Computed values

* Ti4InC2S (P-6m2): GGA-PBEsol mean atomic volume 13.4 A^3/atom
* HgZn4Se2Te3 (R3m), +1.2% uniaxial strain along [11-20]: r2SCAN meta-GGA unit-cell parameter c 52.40 Å, crystallographic density Dx 6.028 g/cm³, mean nearest-neighbor separation 2.579 Å, minimum distance from Se to its nearest neighbors 2.461 Å, longest Se–neighbour distance in the first coordination sphere 2.643 Å, average lateral strain -0.352 %
* In₅Ga₃Sb₈ (#160): PET-OMAD-S (machine-learned potential) (remark: metallic, and in good metals electrons carry most of the heat; the lattice part leaves out scattering by electrons, so may be too high) min. optical phonon freq. at Γ (imag. as negative) 19.41 cm-1, lattice thermal conductivity at 300 K, averaged over x, y and z 7.130 W/(m·K), κL perpendicular to c at 300 K 7.795 W/(m·K), lattice thermal conductivity κL along c at 300 K 5.799 W/(m·K), orientation-averaged phonon thermal conductivity at 300 K for isotopically pure material 7.173 W/(m·K)
* Hf₂Ta₃N₄ (#164), same cell size and shape as Hf₂Zr₃N₄: vdW-DF-cx N(E) within ~0.2 eV of EF 0.372 states/eV per atom
* RuRh₃Ga₄ (#123): GGA-PBEsol (remark: without LO-TO splitting) ω_max(Γ) 247 cm-1
* Bi₂Sb₂S₃Te₃ (#166): PET-MAD-S 1.6+D3(BJ) (machine-learned potential) B0 35 GPa
* SrScAgTe3 (Cmcm): r2SCAN meta-GGA crystallographic density Dx 5.863 g/cm³, mean nearest-neighbor separation 2.892 Å, a 4.344 Å, lattice parameter b 14.55 Å, unit-cell parameter c 11.17 Å, average Te-site bond length (first coordination sphere) 2.987 Å
* pyrite-type platinum diphosphide (#205): rSCAN computed band gap 1.39 eV
* Mg₂Cd₃SSe₄ (#44): PET-MAD-S 1.6 (machine-learned potential) mean atomic volume 27.1 A^3/atom
* Cs3AuO (Pm-3m): GGA-PBEsol longitudinal acoustic velocity (polycrystalline average) 2.144 km s⁻¹, polycrystalline shear wave velocity 1.124 km s⁻¹, θD from elastic constants 111.7 K
* Ga₂Al₃N₅ (#160): GGA-PBEsol static εr 9.1
* ScAgIn₂ (#225): GGA-PBEsol B0 70 GPa
* KInP₂S₆ (#44): MS2 (remark: doubtful: it includes the strain energy of another functional's geometry) mixing energy relative to InPS₃ and KPS₃ in the Immm structure -1.786 meV atom⁻¹
* Hf₂Zr₄Ni₃Ru₃ (#139): GGA-PBEsol formation energy -0.49 eV atom⁻¹
* TaIrGe (F-43m): r2SCAN meta-GGA me* 0.28 m_0
* Ag2GeTe2S (Cmc21): r2SCAN+SOC formation energy -0.13 eV atom⁻¹